Simulation summary

## Mg3In2Cl8 [R-3m]
r²SCAN+rVV10 results
net magnetic moment: 0.00 μB/atom

## Be3 Te4 Zn1 [I-42m], H_i center
r²SCAN, against HSE06's band edges results
defect's donor level, below the conduction-band bottom: 1.94 eV
defect's acceptor level, above the valence-band top: 0.81 eV
defect's deepest level, from the nearer band edge: 0.81 eV
formation energy of interstitial H⁺ at the valence-band top: 1.42 eV